Computed values

Calculations on AsBi$_{4}$P (No. 8) with r2SCAN+D3(BJ) yield a mean atomic volume of 31.0 Å³/atom. With HSE12, we obtain for SnCdAsSb (No. 160) (uniaxial strain ∥ [0001]: +3%) a mean atomic volume of 32.2 Å³/atom.